DFT results

| Crystal | Space group | System | Theory | Mean density of states in a window of roughly ±0.2 eV centred on EF [states/eV per atom] |
|---|---|---|---|---|
| Zr2TaMoC4 | C2/m | +3% biaxial strain in the (100) plane | RPBE | 0.395 |